According to r²SCAN, Aurivillius-phase Ta2Bi2SrO9 in #36 has a shear modulus μ of 69 GPa and a Young modulus of 163 GPa.
According to r²SCAN+rVV10, a (211)-oriented melilite-type MgBa2Ge2O7 surface has a surface energy σ of 1.17 J/m².
According to r²SCAN+rVV10, BiGa15Sb16 in #217 has a theoretical E_g of 0.00 eV.
According to r²SCAN, ScHfTi2N4 in R3m has a theoretical E_g of 0.00 eV.
At the r²SCAN+rVV10 level, InBiSrBaS5 in #36 shows a shear modulus μ of 24 GPa and a Young modulus of 61 GPa.
At the r²SCAN level, CuZn2Al in Pmm2 shows a magnetic moment per atom of 0.00 μ_B/atom.
According to r²SCAN, SmCa4AsS4 in #87 (remark: 4f moments left out) has a magnetic moment per atom of 0.00 μ_B/atom.
At the r²SCAN level, CdAg4O5 in #87 shows a shear modulus μ of 13 GPa and a Young modulus of 39 GPa.
According to a learned potential, on a structure that the potential relaxed and DFT didn't, Sn7Mg2Sb2Te8 in #166 has a mean atomic volume of the structure optimised with a machine-learned potential and not with DFT of 31.47 Å³ per atom, an E_f (MLIP energy and geometry, not DFT-relaxed) of -0.305 eV/atom and a MLP-predicted formation energy with respect to competing phases for a structure relaxed by the MLP only, without DFT of 120 meV per atom.
At the r²SCAN level, Ga2Cu3Pd in #164 shows a magnetic moment per atom of 0.00 μ_B/atom.
According to r²SCAN, Al3W4B4 in #71 has a heat of formation of -0.32 eV/atom.
At the PBEsol level, Hf2YN3 in #186 shows a bulk modulus of 241 GPa.
At the r²SCAN level, a (01-12)-oriented Ni15Mn2La2 surface in #166 shows a work function of 3.68 eV.
At the r²SCAN level, Ta3CsSi6N12 in #189 (remark: the magnetic order is undecided) shows a magnetic moment per atom of 0.02 μ_B/atom.
At the r²SCAN level, a (321)-oriented Ga4Ir3Ru surface in #229 shows a surface energy σ of 1.93 J/m².
At the r²SCAN level, Sr2GdOsO6 in C2/m shows a theoretical density of 7.28 g/cc, an energy above the convex hull of competing phases of 6 meV per atom and an E_coh of 5.97 eV/atom.
According to HSE06, Zn2MgO3 in #36 has a magnetic moment per atom of 0.00 μ_B/atom.
At the r²SCAN level, Ru50Re9Ca in #189 shows a magnetic moment per atom of 0.00 μ_B/atom.
According to r²SCAN, a helium interstitial (He(i)) in Zn6Hf6N in #227 has a binding energy of an extra helium atom to the host lattice of -2.84 eV, a lattice volume expansion due to a single helium interstitial of 6.3 Å^3 and a net spin moment change of the simulation cell after inserting one helium atom of -6.6 μB.
According to r²SCAN, V5Nb3O20 in #75 has a heat of formation of -2.65 eV/atom.
At the r²SCAN level, Ti9O17 in #8 shows a magnetic moment per atom of 0.06 μ_B/atom.
At the r²SCAN level, Ti2ScO5 in #63 shows a theoretical E_g of 0.10 eV.
According to r²SCAN+rVV10, AsP3 in P21/m has a bulk modulus of 34 GPa.
At the r²SCAN, without spin-orbit coupling, averaged at 300 K, over all directions level, ZnGa2SiN4 in Pmn21 shows an average hole effective mass of 1.39 m_e.
At the HSE06 level, Hg8GdP15 in #156 shows a theoretical E_g of 0.00 eV.
According to PBEsol, ZnHg4Sc2 in #123 has a bulk modulus of 75 GPa.
According to r²SCAN, Pd4KSe2Cl4 in #111 has a magnetic moment per atom of 0.00 μ_B/atom.
According to r²SCAN+rVV10, a (100)-oriented SnAg2Te2S surface in #36 has an electron affinity (semilocal DFT) of 4.90 eV and a VBM depth below vacuum (semi-local functional) of 5.06 eV.
According to r²SCAN+rVV10, a neutral missing silver atom (v(Ag)) in TlAg2Cu2Na7As4 in #1 (at the Ag-rich extreme) has a formation energy E_f of 0.89 eV.
At the r²SCAN level, KMnS2 in C2/m shows a volume of 24.7 Å³ per atom.
According to r²SCAN, Zr5YN8 in #82 has a magnetic moment per atom of 0.00 μ_B/atom.
At the r²SCAN level, a (110)-oriented Al7Ga8Cu16LaTe32 surface in #81 shows a surface energy σ of 0.37 J/m².